Computed values

We ran r2SCAN+rVV10 on rescaled r2SCAN geometries on He bound to the Al vacancy in Al1 Ti1 in P4/mmm, No. 123 (He next to 5 Ti and 7 Al, one Ti atom moved from its own site to a site of Al) (remark: not checked against measurements; run without spin, though r2SCAN would give the crystal moments) and found that its binding energy of interstitial He to the vacancy (positive if they attract, without zero-point energy) is 2.17 eV and its binding energy of interstitial He to the vacancy (positive if they attract, with zero-point energy from r2SCAN) is 2.22 eV.